Relaxed structures from a DFT study of C on Ga's site in Ga3AlAs4 (P-43m)

They can include metastable forms and reference structures, such as a clean host or a free molecule. Learned potentials proposed many of the starting structures, and made any amorphous part.

A periodic cell (Al6As24CGa17, charge +1), relaxed in r2SCAN with forces of up to 0.17 eV/Å left:
48
Lattice="-5.6712 -5.6712 5.6712 -5.6712 5.6712 5.6712 -5.6712 0 -11.3425" pbc="T T T"
Ga -8.444 0.077 -8.561
As -6.884 1.641 -7.296
Al -5.619 0.079 -5.746
Ga -8.446 2.902 -5.707
Al -11.385 -5.595 -5.601
Ga -8.564 -2.775 -5.639
Al -11.291 -0.056 -5.617
As -7.063 -1.364 -4.33
As -9.889 1.44 -4.291
As -10.129 -4.031 -4.052
As -12.553 -1.607 -4.046
Ga -8.559 -0.061 -2.897
C -11.342 -2.819 -2.827
Ga -14.118 -0.057 -2.777
Ga -2.83 0.005 -2.834
Ga -5.699 2.824 -2.798
Ga -11.34 2.856 -2.839
As -10.127 -1.6 -1.617
As -15.615 -1.364 -1.353
As -4.247 -1.431 -1.436
As -12.787 1.44 -1.38
As -7.138 1.353 -1.425
As -9.91 4.241 -1.403
Ga -8.558 -2.881 -0.068
Al -11.392 -0.053 -0.046
Al -5.681 -0.021 -0.013
Ga -8.492 2.805 0.014
As -9.934 -4.239 1.429
As -7.116 -1.446 1.366
As -9.914 1.344 1.374
As -4.282 1.428 1.424
As -7.089 4.238 1.437
As -12.795 -1.364 1.463
Ga -5.64 -2.846 2.797
Ga -8.504 -0.05 2.837
Ga -11.326 2.831 2.77
Ga -14.244 0.075 2.889
Ga -5.685 2.827 2.9
As -7.074 -4.232 4.249
As -4.216 -1.365 4.213
As -12.729 1.423 4.241
As -9.9 -1.442 4.305
As -7.093 1.343 4.304
Ga -8.454 -2.869 5.738
Al -11.331 -0.017 5.688
Ga -8.516 2.808 5.657
As -9.868 1.357 7.097
As -7.099 4.247 7.074

A periodic cell (Al6As24CGa17, charge -1), relaxed in r2SCAN with forces of up to 0.12 eV/Å left:
48
Lattice="-5.6712 -5.6712 5.6712 -5.6712 5.6712 5.6712 -5.6712 0 -11.3425" pbc="T T T"
Ga -8.504 -0.001 -8.504
As -6.96 1.541 -7.386
As -9.947 4.255 -7.059
Al -5.642 0.098 -5.77
Ga -8.415 2.865 -5.747
Ga -8.574 -2.811 -5.576
Al -11.289 -0.108 -5.564
As -7.08 -1.323 -4.293
As -9.85 1.41 -4.279
As -10.209 -4.141 -4.141
As -12.631 -1.716 -4.125
C -11.961 -3.46 -3.461
Ga -5.678 -2.799 -2.865
Ga -2.862 0.012 -2.858
Ga -11.349 2.811 -2.857
Ga -14.085 -0.104 -2.781
Ga -8.525 -0.013 -2.749
As -10.01 -1.466 -1.501
As -7.101 -4.196 -1.399
As -4.251 -1.417 -1.412
As -12.776 1.419 -1.353
As -7.065 1.44 -1.408
As -9.923 4.244 -1.422
Ga -8.544 -2.707 -0.031
Al -11.251 -0.006 -0.018
Al -5.667 0.008 0.007
Al -0.059 0.021 0.022
Ga -8.488 2.844 0.009
As -9.926 -4.201 1.393
As -7.056 -1.413 1.435
As -12.788 -1.321 1.42
As -9.897 1.436 1.436
As -4.255 1.41 1.417
As -7.079 4.256 1.435
Ga -5.648 -2.883 2.838
Ga -11.371 -2.792 2.822
Ga -8.48 0.007 2.854
Ga -14.261 0.101 2.869
Ga -5.665 2.801 2.869
As -7.118 -4.255 4.236
As -9.932 -1.394 4.244
As -4.255 -1.442 4.253
As -7.052 1.346 4.335
Ga -8.511 -2.83 5.675
Al -11.345 0.016 5.667
Ga -8.508 2.797 5.674
As -9.865 1.343 7.114
As -7.113 4.23 7.085

A periodic cell (Al6As24CGa17, atomic moments summing to 0.5 μB), relaxed in r2SCAN with forces of up to 0.21 eV/Å left:
48
Lattice="-5.6712 -5.6712 5.6712 -5.6712 5.6712 5.6712 -5.6712 0 -11.3425" pbc="T T T"
Ga -8.445 0.066 -8.527
As -6.903 1.599 -7.27
As -9.899 -1.379 -7.109
Al -5.649 0.071 -5.74
Ga -8.44 2.864 -5.715
Al -11.354 -5.599 -5.605
Ga -8.57 -2.813 -5.629
Al -11.322 -0.061 -5.612
As -7.077 -1.377 -4.315
As -9.898 1.425 -4.283
As -10.105 -4.076 -4.07
As -12.582 -1.586 -4.076
Ga -8.564 -0.068 -2.865
C -11.345 -2.834 -2.828
Ga -14.119 -0.064 -2.81
Ga -2.832 0.011 -2.833
Ga -11.341 2.845 -2.837
Ga -5.689 2.833 -2.814
As -10.102 -1.584 -1.586
As -7.078 -4.245 -1.425
As -15.604 -1.379 -1.364
As -4.249 -1.425 -1.427
As -12.78 1.423 -1.389
As -7.123 1.369 -1.429
As -9.916 4.252 -1.411
Ga -8.565 -2.842 -0.064
Al -11.36 -0.059 -0.054
Al -5.676 -0.007 -0.005
Ga -8.498 2.814 0.001
As -9.933 -4.241 1.417
As -12.78 -1.379 1.441
As -7.107 -1.433 1.381
As -1.419 -1.414 1.409
As -9.922 1.368 1.379
As -4.26 1.426 1.422
As -7.092 4.241 1.432
Ga -5.646 -2.839 2.811
Ga -8.505 -0.024 2.835
Ga -11.337 2.836 2.785
Ga -14.237 0.065 2.853
Ga -5.673 2.83 2.885
As -7.074 -4.235 4.256
As -9.906 -1.427 4.291
As -7.086 1.364 4.297
Ga -8.447 -2.837 5.734
Al -11.339 -0.005 5.681
Ga -8.508 2.818 5.667
As -9.883 1.374 7.096

A periodic cell (Al12As48CGa35, charge +1), relaxed in r2SCAN:
96
Lattice="5.6712 11.3425 5.6712 5.6712 5.6712 -11.3425 -5.6712 11.3425 -5.6712" pbc="T T T"
As 1.216 18.643 -15.398
Ga 0.001 14.184 -14.179
Ga 2.779 17.08 -14.133
As 4.197 24.063 -12.766
As 4.276 12.73 -12.725
As 1.423 15.588 -12.748
Al 0.046 17.085 -11.402
Ga 2.79 19.824 -11.391
Al 5.625 5.743 -11.285
Ga 2.892 8.482 -11.297
Al 0.01 11.35 -11.334
Al 5.717 11.305 -11.292
Ga 2.858 14.177 -11.325
Al 5.656 22.689 -11.347
As -1.393 15.65 -9.978
As 4.223 21.271 -9.955
As 1.454 12.731 -9.909
As 4.261 15.621 -9.921
As 1.417 18.445 -9.914
As 7.078 24.102 -9.923
As 4.448 9.752 -9.732
Ga 2.901 5.742 -8.558
Ga 8.44 11.299 -8.552
Ga -0.008 8.528 -8.504
C 5.67 8.524 -8.506
Ga 2.886 11.305 -8.456
Ga -2.855 11.365 -8.494
Ga 0.005 14.2 -8.5
Ga 5.672 14.201 -8.505
Ga 2.845 17.031 -8.497
Ga 5.678 19.864 -8.501
Ga 2.837 22.688 -8.512
As 4.453 7.305 -7.288
As 6.891 9.743 -7.279
As 1.389 9.956 -7.075
As -1.47 12.796 -7.051
As 4.252 12.791 -7.08
As 1.414 15.627 -7.078
As 7.086 15.617 -7.089
As 4.256 18.455 -7.079
As 1.416 21.288 -7.081
As 7.131 21.282 -7.051
As 4.265 24.105 -7.092
Ga 2.852 2.86 -5.687
Al 0.017 5.698 -5.696
Ga -2.853 8.528 -5.659
Ga 2.888 8.574 -5.727
Al 5.632 11.303 -5.728
Al -0.025 11.38 -5.651
Ga 2.833 14.21 -5.66
Ga 8.486 14.171 -5.687
Al 5.669 17.03 -5.675
Al 0.007 17.055 -5.662
Ga 2.834 19.874 -5.66
Ga -2.894 14.242 -5.617
As 1.457 7.122 -4.307
As 7.085 12.718 -4.3
As 1.417 12.784 -4.253
As -1.406 15.62 -4.256
As 9.92 15.588 -4.269
As 7.08 18.452 -4.255
As -1.467 9.975 -4.238
As 4.253 9.953 -4.243
As 4.259 15.624 -4.249
As 1.412 18.472 -4.229
As 4.248 21.295 -4.24
Ga 2.858 5.705 -2.86
Ga 5.704 14.197 -2.867
Ga 0.006 2.862 -2.848
Ga -2.825 5.682 -2.833
Ga 0.01 8.53 -2.834
Ga 5.676 8.532 -2.83
Ga 2.839 11.381 -2.827
Ga 0.009 14.202 -2.833
Ga 2.834 17.039 -2.829
Ga -0.032 19.869 -2.799
As 1.428 4.287 -1.44
As 4.262 7.111 -1.418
As 1.424 9.953 -1.414
As -1.404 12.776 -1.419
As 4.277 12.799 -1.421
As 1.42 15.617 -1.414
As 7.143 15.653 -1.442
As 4.248 18.462 -1.412
As 1.394 21.325 -1.361
Ga 2.852 8.536 -0.005
Al 0.007 11.361 0.008
Al 5.678 11.371 0
Ga 2.848 14.204 -0.002
As 1.417 7.123 1.408
As 4.265 9.951 1.418
As 1.425 12.783 1.416
As 7.096 12.792 1.41
As 4.273 15.628 1.404
Ga 2.831 11.353 2.829
As 4.259 12.776 4.236

A periodic cell (Al12As48CGa35, charge -1), relaxed in r2SCAN with forces of up to 0.13 eV/Å left:
96
Lattice="5.6712 11.3425 5.6712 5.6712 5.6712 -11.3425 -5.6712 11.3425 -5.6712" pbc="T T T"
As 1.149 18.544 -15.48
Ga 2.85 11.344 -14.152
Ga -0.002 14.189 -14.173
Ga 2.754 17.116 -14.138
Ga 2.803 22.662 -14.045
As 4.295 12.699 -12.694
As 1.434 15.582 -12.744
As 4.238 18.477 -12.727
Al 5.658 17.03 -11.351
Al 0.035 17.111 -11.444
Ga 2.801 19.979 -11.374
Al 5.616 5.699 -11.314
Al 0.015 11.348 -11.32
Ga 2.858 14.16 -11.321
Al 5.688 22.707 -11.32
Al 5.713 11.237 -11.242
As -1.376 15.657 -9.982
As 1.431 18.475 -9.956
As 1.478 12.702 -9.887
As 7.111 12.731 -9.887
As 4.265 15.605 -9.916
As 7.081 18.438 -9.93
As 4.279 21.288 -9.907
As 4.375 9.617 -9.814
C 5.029 7.841 -9.167
Ga 2.944 11.242 -8.47
Ga -2.842 11.357 -8.481
Ga 0.002 14.177 -8.508
Ga 5.671 14.157 -8.504
Ga 2.814 17.029 -8.528
Ga 5.676 19.86 -8.496
Ga 2.858 22.696 -8.489
As 4.374 7.201 -7.394
As 6.991 9.835 -7.184
As 1.404 9.935 -7.077
As 4.294 12.735 -7.053
As 1.414 15.603 -7.087
As 7.086 15.586 -7.087
As 4.242 18.433 -7.096
As 9.9 18.42 -7.111
As 1.419 21.275 -7.085
As 7.089 21.278 -7.073
As 4.269 24.114 -7.061
As -1.462 12.79 -7.033
Ga 2.94 8.538 -5.764
Ga 2.845 2.861 -5.664
Al 0.011 5.689 -5.664
Ga -2.834 8.535 -5.654
Al 5.798 11.314 -5.697
Al -0.013 11.355 -5.651
Ga 2.839 14.165 -5.68
Ga 8.512 14.165 -5.661
Al -0.008 17.009 -5.654
Al 5.652 17.003 -5.686
Ga 8.503 19.829 -5.669
Ga 2.836 19.858 -5.664
Ga -2.906 14.211 -5.562
As 1.474 7.12 -4.305
As 4.297 9.956 -4.279
As 4.246 15.596 -4.253
As 9.906 15.585 -4.252
As 7.062 18.411 -4.274
As -1.461 9.978 -4.213
As 1.415 12.766 -4.244
As 7.1 12.772 -4.222
As -1.434 15.638 -4.207
As 1.418 18.436 -4.247
As 4.253 21.283 -4.237
Ga 2.856 5.684 -2.851
Ga -0.001 2.83 -2.825
Ga 0.008 8.504 -2.827
Ga 5.672 8.513 -2.846
Ga 2.845 11.331 -2.847
Ga -0.01 14.19 -2.826
Ga 5.669 14.184 -2.826
Ga 2.838 17.02 -2.824
Ga 8.496 17.018 -2.85
Ga 5.677 19.845 -2.841
Ga 0.016 19.869 -2.819
As 1.435 4.259 -1.426
As 4.265 7.092 -1.412
As 1.42 9.929 -1.406
As 4.252 12.755 -1.413
As 1.418 15.607 -1.404
As 7.08 15.606 -1.405
As 4.254 18.448 -1.404
As -1.387 18.453 -1.402
As 1.406 21.301 -1.384
Ga 2.827 8.485 0.013
Al 5.676 11.346 0.006
Ga 2.844 14.187 0.006
As 4.257 9.919 1.413
As 7.097 12.772 1.419
As 4.268 15.61 1.425
As 1.44 18.444 1.44
Ga 2.822 11.331 2.82

A periodic cell (Al12As48CGa35, atomic moments summing to 0.5 μB), relaxed in r2SCAN:
96
Lattice="5.6712 11.3425 5.6712 5.6712 5.6712 -11.3425 -5.6712 11.3425 -5.6712" pbc="T T T"
As 1.247 18.6 -15.426
Ga 2.838 11.342 -14.171
Ga 0.004 14.183 -14.177
Ga 2.78 17.074 -14.163
As 1.423 15.594 -12.752
As 4.212 24.067 -12.765
As 4.271 12.729 -12.735
Ga -2.824 14.189 -11.351
Al 0.017 17.074 -11.4
Ga 2.784 19.842 -11.39
Al 5.656 5.735 -11.283
Ga 2.897 8.501 -11.289
Al 0.008 11.341 -11.338
Al 5.682 11.293 -11.287
Ga 2.847 14.169 -11.333
Al 5.659 22.685 -11.343
As -1.4 15.634 -9.967
As 4.233 21.261 -9.95
As 1.442 12.729 -9.912
As 4.259 15.609 -9.925
As 1.414 18.436 -9.924
As 7.083 24.098 -9.923
As 4.422 9.765 -9.758
Ga 2.899 5.735 -8.523
Ga 0.003 8.519 -8.503
C 5.67 8.512 -8.504
Ga -2.85 11.349 -8.494
Ga 2.896 11.297 -8.492
Ga 8.441 11.288 -8.523
Ga -0.005 14.182 -8.508
Ga 5.673 14.185 -8.506
Ga 2.837 17.02 -8.504
Ga 5.676 19.86 -8.5
Ga 2.84 22.68 -8.515
As 4.428 7.262 -7.259
As 6.922 9.755 -7.253
As 1.412 9.947 -7.082
As -1.458 12.777 -7.056
As 4.258 12.77 -7.08
As 1.411 15.609 -7.084
As 7.087 15.606 -7.087
As 4.254 18.441 -7.084
As 1.413 21.277 -7.087
As 7.12 21.266 -7.055
As 4.262 24.099 -7.093
Al 0.015 5.681 -5.687
Ga -2.844 8.518 -5.662
Ga 2.895 8.531 -5.733
Al 5.667 11.292 -5.731
Al -0.016 11.357 -5.661
Ga 2.834 14.19 -5.669
Ga 8.501 14.172 -5.676
Al 0.001 17.033 -5.665
Al 5.675 17.025 -5.672
Ga 2.833 19.861 -5.666
Ga -2.896 14.196 -5.612
As 1.45 7.108 -4.298
As 4.257 9.941 -4.259
As 7.087 12.725 -4.289
As 1.415 12.77 -4.254
As -1.417 15.608 -4.255
As 4.258 15.611 -4.256
As 9.927 15.596 -4.26
As 7.09 18.444 -4.253
As -1.453 9.958 -4.239
As 1.411 18.453 -4.238
As 4.251 21.28 -4.245
Ga 2.845 5.685 -2.851
Ga 5.699 14.189 -2.858
Ga 0.004 2.85 -2.835
Ga 0.007 8.513 -2.839
Ga 5.671 8.518 -2.839
Ga 2.842 11.36 -2.834
Ga -0.001 14.188 -2.834
Ga 2.836 17.025 -2.832
Ga -0.021 19.858 -2.804
As 1.421 4.271 -1.42
As 4.258 7.101 -1.418
As 1.419 9.941 -1.414
As -1.417 12.768 -1.416
As 4.27 12.782 -1.421
As 1.415 15.607 -1.416
As 7.133 15.632 -1.435
As 4.253 18.446 -1.414
As 1.397 21.306 -1.371
Ga 2.841 8.52 0
Al 0.002 11.356 0.004
Al 5.676 11.357 0.001
Ga 2.844 14.193 -0.002
As 1.414 7.098 1.41
As 4.261 9.937 1.419
As 1.422 12.774 1.418
As 7.092 12.777 1.415
As 4.267 15.614 1.411
Ga 2.835 11.348 2.835
As 4.26 12.766 4.25

A periodic cell (Al6As24CGa17, charge +1), relaxed in HSE06:
48
Lattice="-5.6712 -5.6712 5.6712 -5.6712 5.6712 5.6712 -5.6712 0 -11.3425" pbc="T T T"
Ga -8.431 0.078 -8.569
As -6.879 1.642 -7.296
Al -5.621 0.084 -5.743
Ga -8.44 2.906 -5.715
Al -11.394 -5.584 -5.594
Ga -8.569 -2.765 -5.63
Al -11.284 -0.062 -5.613
As -7.066 -1.354 -4.323
As -9.881 1.443 -4.302
As -10.121 -4.033 -4.046
As -12.556 -1.609 -4.048
Ga -8.569 -0.059 -2.893
C -11.345 -2.822 -2.837
Ga -14.118 -0.059 -2.777
Ga -2.836 -0.008 -2.836
Ga -11.339 2.834 -2.834
Ga -5.702 2.834 -2.795
As -10.129 -1.613 -1.624
As -4.255 -1.441 -1.432
As -12.801 1.441 -1.369
As -7.141 1.353 -1.426
As -9.922 4.243 -1.407
As -15.62 -1.351 -1.34
Ga -8.561 -2.876 -0.065
Al -11.394 -0.061 -0.059
Al -5.68 -0.019 -0.013
Ga -8.499 2.809 0.007
As -9.936 -4.234 1.436
As -7.118 -1.442 1.366
As -9.922 1.34 1.361
As -4.286 1.426 1.431
As -7.084 4.231 1.435
As -12.797 -1.359 1.459
Ga -5.635 -2.835 2.795
Ga -8.506 -0.04 2.836
Ga -11.326 2.83 2.762
Ga -14.241 0.076 2.894
Ga -5.68 2.832 2.91
As -7.074 -4.236 4.231
As -4.206 -1.354 4.207
As -12.726 1.431 4.245
As -9.888 -1.446 4.308
As -7.085 1.338 4.31
Ga -8.45 -2.883 5.738
Al -11.329 -0.021 5.684
Ga -8.511 2.806 5.662
As -9.871 1.355 7.098
As -7.086 4.235 7.079

A periodic cell (Al6As24CGa17, net moment 1 μB), relaxed in HSE06:
48
Lattice="-5.6712 -5.6712 5.6712 -5.6712 5.6712 5.6712 -5.6712 0 -11.3425" pbc="T T T"
Ga -8.437 0.07 -8.537
As -6.898 1.594 -7.269
As -9.887 -1.374 -7.116
Al -5.639 0.077 -5.737
Ga -8.435 2.873 -5.729
Al -11.368 -5.594 -5.602
Ga -8.573 -2.801 -5.615
Al -11.31 -0.07 -5.605
As -7.069 -1.366 -4.311
As -9.886 1.434 -4.297
As -10.108 -4.079 -4.072
As -12.581 -1.589 -4.075
Ga -8.573 -0.066 -2.868
C -11.346 -2.838 -2.829
Ga -14.112 -0.064 -2.805
Ga -2.833 -0.003 -2.835
Ga -11.339 2.828 -2.836
Ga -5.697 2.838 -2.806
As -10.104 -1.587 -1.588
As -15.611 -1.365 -1.359
As -4.257 -1.43 -1.424
As -12.794 1.433 -1.377
As -7.132 1.365 -1.428
As -9.922 4.248 -1.414
Ga -8.569 -2.845 -0.068
Al -11.371 -0.066 -0.063
Al -5.68 -0.007 -0.003
Ga -8.502 2.816 0.002
As -9.931 -4.235 1.431
As -12.79 -1.376 1.443
As -7.118 -1.43 1.378
As -9.931 1.359 1.366
As -4.267 1.428 1.425
As -7.079 4.24 1.425
Ga -5.643 -2.827 2.805
Ga -8.506 -0.016 2.838
Ga -11.334 2.833 2.779
Ga -14.241 0.07 2.859
Ga -5.671 2.833 2.893
As -7.074 -4.235 4.24
As -12.744 1.429 4.246
As -9.894 -1.436 4.293
As -7.075 1.357 4.307
Ga -8.441 -2.847 5.738
Al -11.329 -0.005 5.674
Ga -8.508 2.813 5.668
As -9.881 1.369 7.102
As -7.086 4.244 7.083

A periodic cell (Al6As24CGa17, charge -1), relaxed in HSE06:
48
Lattice="-5.6712 -5.6712 5.6712 -5.6712 5.6712 5.6712 -5.6712 0 -11.3425" pbc="T T T"
Ga -8.491 0.005 -8.5
As -6.955 1.553 -7.382
As -9.916 -1.438 -7.087
Al -5.649 0.098 -5.774
Ga -8.419 2.871 -5.752
Ga -8.571 -2.814 -5.576
Al -11.286 -0.109 -5.562
As -7.099 -1.305 -4.291
As -9.842 1.406 -4.277
As -10.199 -4.129 -4.126
As -12.618 -1.713 -4.116
C -11.955 -3.457 -3.456
Ga -5.69 -2.78 -2.867
Ga -2.875 0.015 -2.865
Ga -11.344 2.803 -2.851
Ga -14.079 -0.112 -2.773
Ga -8.544 -0.023 -2.727
As -10.048 -1.5 -1.536
As -7.111 -4.185 -1.403
As -4.254 -1.418 -1.405
As -7.057 1.445 -1.424
As -9.927 4.24 -1.416
As -12.763 1.406 -1.341
Ga -8.56 -2.688 -0.05
Al -11.226 -0.023 -0.03
Al -5.673 0.01 0.008
Al -0.05 0.033 0.037
Ga -8.49 2.833 0.007
As -9.93 -4.19 1.378
As -7.052 -1.43 1.433
As -12.785 -1.31 1.405
As -9.914 1.444 1.445
As -4.249 1.408 1.416
As -7.083 4.252 1.436
Ga -5.639 -2.885 2.842
Ga -11.363 -2.774 2.816
Ga -8.48 0.002 2.843
Ga -14.263 0.094 2.87
Ga -5.666 2.796 2.87
As -7.114 -4.266 4.232
As -9.921 -1.394 4.253
As -7.059 1.341 4.337
As -4.286 4.261 4.286
Ga -8.494 -2.831 5.681
Al -11.354 0.015 5.659
Ga -8.51 2.797 5.683
As -9.866 1.327 7.116
As -7.104 4.228 7.088

A periodic cell (Al6As24CGa17, charge +1), relaxed in DD-RSH-CAM with forces of up to 0.15 eV/Å left:
48
Lattice="-5.6712 -5.6712 5.6712 -5.6712 5.6712 5.6712 -5.6712 0 -11.3425" pbc="T T T"
Ga -8.431 0.081 -8.567
As -6.877 1.644 -7.298
As -9.878 -1.352 -7.134
Al -5.621 0.089 -5.748
Ga -8.438 2.904 -5.717
Al -11.394 -5.579 -5.589
Ga -8.571 -2.768 -5.628
Al -11.284 -0.067 -5.609
As -7.062 -1.348 -4.33
As -9.882 1.441 -4.305
As -10.124 -4.031 -4.044
As -12.554 -1.611 -4.047
Ga -8.57 -0.062 -2.891
C -11.346 -2.822 -2.837
Ga -14.117 -0.062 -2.778
Ga -2.836 -0.006 -2.836
Ga -11.339 2.833 -2.834
Ga -5.705 2.835 -2.793
As -10.132 -1.615 -1.626
As -4.259 -1.439 -1.432
As -7.141 1.348 -1.424
As -12.8 1.439 -1.367
As -9.923 4.245 -1.405
As -15.623 -1.344 -1.333
Ga -8.562 -2.874 -0.068
Al -11.394 -0.065 -0.063
Al -5.68 -0.019 -0.013
Ga -8.498 2.809 0.008
As -9.94 -4.234 1.434
As -7.116 -1.44 1.362
As -9.925 1.333 1.354
As -4.29 1.425 1.429
As -7.08 4.232 1.435
As -12.796 -1.356 1.458
Ga -5.633 -2.834 2.793
Ga -8.505 -0.041 2.836
Ga -11.326 2.83 2.756
Ga -14.242 0.079 2.892
Ga -5.68 2.832 2.916
As -7.07 -4.236 4.233
As -12.721 1.429 4.246
As -9.89 -1.445 4.311
As -7.082 1.331 4.317
Ga -8.449 -2.881 5.74
Al -11.33 -0.021 5.684
Ga -8.512 2.807 5.661
As -9.872 1.35 7.096
As -7.084 4.238 7.077

A periodic cell (Al6As24CGa17, net moment 1 μB), relaxed in DD-RSH-CAM with forces of up to 0.12 eV/Å left:
48
Lattice="-5.6712 -5.6712 5.6712 -5.6712 5.6712 5.6712 -5.6712 0 -11.3425" pbc="T T T"
Ga -8.435 0.073 -8.534
As -6.893 1.596 -7.27
As -9.888 -1.371 -7.115
Al -5.64 0.08 -5.741
Ga -8.433 2.871 -5.731
Al -11.368 -5.591 -5.599
Ga -8.575 -2.804 -5.614
Al -11.309 -0.072 -5.603
As -7.065 -1.361 -4.318
As -9.887 1.433 -4.3
As -10.113 -4.077 -4.072
As -12.575 -1.589 -4.075
Ga -8.575 -0.069 -2.867
C -11.346 -2.837 -2.829
Ga -14.11 -0.068 -2.806
Ga -2.833 -0.002 -2.835
Ga -11.339 2.827 -2.835
Ga -5.699 2.839 -2.805
As -10.11 -1.586 -1.589
As -15.615 -1.36 -1.352
As -4.261 -1.429 -1.423
As -12.794 1.432 -1.374
As -7.132 1.361 -1.426
As -9.923 4.251 -1.412
Ga -8.571 -2.844 -0.071
Al -11.373 -0.068 -0.065
Al -5.68 -0.006 -0.004
Ga -8.502 2.816 0.002
As -9.935 -4.236 1.429
As -12.789 -1.373 1.443
As -7.117 -1.43 1.374
As -9.934 1.353 1.361
As -4.271 1.425 1.423
As -7.075 4.242 1.424
Ga -5.642 -2.828 2.804
Ga -8.506 -0.017 2.837
Ga -11.335 2.833 2.775
Ga -14.243 0.073 2.856
Ga -5.67 2.833 2.897
As -7.072 -4.236 4.242
As -12.74 1.426 4.249
As -9.896 -1.435 4.297
As -7.072 1.352 4.312
Ga -8.439 -2.846 5.741
Al -11.329 -0.006 5.675
Ga -8.508 2.814 5.667
As -9.881 1.365 7.101
As -7.085 4.246 7.082

A periodic cell (Al6As24CGa17, charge -1), relaxed in DD-RSH-CAM:
48
Lattice="-5.6712 -5.6712 5.6712 -5.6712 5.6712 5.6712 -5.6712 0 -11.3425" pbc="T T T"
Ga -8.489 0.008 -8.497
As -6.944 1.56 -7.382
As -9.922 -1.439 -7.089
As -9.952 4.262 -7.047
Al -5.648 0.108 -5.775
Ga -8.407 2.869 -5.749
Ga -8.572 -2.814 -5.572
Al -11.284 -0.112 -5.557
As -7.088 -1.304 -4.3
As -9.845 1.41 -4.284
As -10.205 -4.126 -4.126
As -12.609 -1.712 -4.111
C -11.969 -3.473 -3.473
Ga -5.686 -2.788 -2.875
Ga -2.869 0.015 -2.861
Ga -11.348 2.805 -2.853
Ga -14.075 -0.115 -2.775
Ga -8.546 -0.026 -2.738
As -10.06 -1.501 -1.54
As -7.101 -4.191 -1.4
As -4.256 -1.419 -1.409
As -7.066 1.432 -1.412
As -9.934 4.247 -1.416
As -12.769 1.41 -1.341
Ga -8.562 -2.694 -0.053
Al -11.237 -0.022 -0.032
Al -5.665 0.011 0.008
Al -0.049 0.031 0.035
Ga -8.491 2.84 0.009
As -9.93 -4.194 1.382
As -7.056 -1.417 1.423
As -12.787 -1.304 1.414
As -9.908 1.43 1.434
As -4.252 1.41 1.419
As -7.076 4.257 1.435
Ga -5.644 -2.883 2.834
Ga -11.373 -2.785 2.82
Ga -8.481 0.001 2.853
Ga -14.266 0.103 2.87
Ga -5.665 2.801 2.877
As -7.109 -4.262 4.239
As -9.932 -1.398 4.256
As -7.049 1.336 4.344
Ga -8.495 -2.828 5.685
Al -11.349 0.017 5.665
Ga -8.509 2.797 5.677
As -9.861 1.328 7.117
As -7.105 4.232 7.084
